Ag$_{2}$CoNi$_{2}$Rh (P1, triclinic) was studied in HSE12s (remark: doubtful: it includes the strain energy of another functional's geometry), where its energy of mixing from RhCo3Ag2 and RhNi3Ag2 in the Cm structure equals 16.27 meV/atom.